DFT results

r2SCAN meta-GGA run on amorphous InGaZnO4 of low density (5.53 g/cm³), In atom (neighbours O at 2.13, 2.14, 2.18, 2.23, 2.24 and 2.26 Å; nearest metal Ga at 3.04 Å; 4.94 Å from the defect) at an O vacancy (charge +1; the missing O was bonded to 2 In and 1 Ga; nearest metals Ga at 1.8 Å, In at 2.4 Å, In at 3.0 Å, Zn at 3.1 Å and In at 3.4 Å) (remark: not checked against measurements; a learned potential made the glass; it may ionize in a larger cell; this method's Ga and In couplings were 30 to 70% too small in two measured radicals; the isotropic part lacks core polarization; this form is never the stable one in HSE06) finished: ¹¹⁵In isotropic hyperfine coupling constant = 141 MHz, A_min(¹¹⁵In) (hyperfine principal value of smallest magnitude) = 137 MHz, principal value of A(¹¹⁵In) with the second-largest magnitude = 138 MHz, ¹¹⁵In HFCC (largest-magnitude principal component) = 147 MHz